Formula, Space group, System, experiment, Theory, Result
ordered Mg₀.₅Zn₀.₅Se, R3m, -, -, PBEsol, computed smallest direct gap 1.566 eV
PbCaF₄, R3̄m, -, -, PET-MAD-S 1.6 (machine-learned potential), bulk modulus 75 GPa
Ba2SrTi3O9, Cmmm, +2% biaxial strain in the (001) plane, -, MACE-MPA-0 (machine-learned potential), "energy relative to the unstrained cell 9.558 meV/atom; mean in-plane stress, positive in tension 5.729 GPa"
AlSb, F-43m, -4.5% biaxial strain in the (001) plane, unstrained AlSb (F-43m): hole mass = 0.4 m_e (mean value), PBE, "hole mass (harmonic mean over directions) 0.176 m_e; energy relative to the unstrained cell 33.54 meV/atom; mean in-plane stress, positive in tension -4.127 GPa"